compound, symmetry, theory, volume [Å³/atom]
Fe9Hf2Th, P63/mmc, DFT (r2SCAN), 14.8